Simulation summary

LiAl(SeO4)2 in C2/m by DFT (r2SCAN) -> E_form -1.45 eV per atom
Sb2O5 in C2/c by DFT (r2SCAN) -> electron effective mass 0.26 mₑ
Zr2FeNiSb2 in R3m by DFT (r2SCAN) -> net magnetic moment μ 0.00 μB/atom
La3Pt5Si in Imma by DFT (r2SCAN) -> Si 3p electron count per atom (filled states) 2.8, occupied Si 3p band center relative to the Fermi level -4.32 eV
Ba3NiSb2O9 in P63/mmc by r²SCAN+U -> mean Bader charge on barium atoms 1.61 e, mean Bader charge on nickel atoms 1.42 e, mean Bader charge on antimony atoms 2.97 e, mean Bader charge on oxygen atoms -1.35 e
Li2ScTiS4 in P2/m by hybrid DFT (HSE06) -> calculated E_g 1.09 eV
CsMg4AsP2 in P4/mmm by r²SCAN+rVV10 -> Bader volume averaged over Cs sites 39.5 Å^3, Bader volume averaged over Mg sites 6.8 Å^3, Bader volume averaged over As sites 44.4 Å^3, Bader volume averaged over P sites 46.5 Å^3
Ca2Zn5Ge in Cmcm by DFT (r2SCAN) -> CIE L* 80, a* value -3, colour coordinate b* 2, C*_ab 4
Sc6C2O3N in C2/m by DFT (r2SCAN) -> density of states at the Fermi energy 0.15 per eV per atom
C16H16ClNO2 in P-1 by r²SCAN+rVV10 shifted to the HSE06 gap -> n(589 nm, E nearly ⊥ ac) 1.62, refractive index at 589 nm in a direction 14° from the a axis 1.83, index of refraction at 589 nm for light polarized 12° from the c-axis 2.08
Na2Mg2WO6 in C2/m by r²SCAN shifted to the HSE06 gap -> 589 nm index of refraction with vibration direction nearly normal to (001) 1.85, refractive index at 589 nm in a direction 3° from the a axis 1.94, refractive index along the b axis at 589 nm 1.96
Pd6Cu5In in Cmmm by DFT (r2SCAN) -> average interband contribution to Im(ε) in the 800–2500 nm range 30